Q: What does LAK give for Ni3 P1 in I-4, tetragonal?
A: The spin magnetic moment of Ni is 0.00 μ_B.

Q: What does PBE+D3 give for inverse spinel NiFe2O4 in Imma, orthorhombic (remark: D3 may have made this false)?
A: The spin magnetic moment of Ni is 1.38 μ_B and the spin magnetic moment of Fe is 3.50 μ_B.
In experiments on NiFe2O4 (Fd-3m), the ordered moment is 4.73 μB (for Fe, octahedral site, neutron diffraction). In experiments on NiFe2O4 (inverse spinel, Fd-3m), the ordered moment is 2.22 μB (for Ni, neutron diffraction).